First-principles data

compound & space group & case & theory & energy difference ΔE with respect to the unstrained lattice [meV atom⁻¹] & uniaxial stress (+ tensile, − compressive) [GPa] \\
\hline
In2GaAlSbAs3 & Pmm2, #25 & [010] axis strained uniaxially by -1% & PET-OMAD-S (machine-learned potential) & 0.601 & -0.710 \\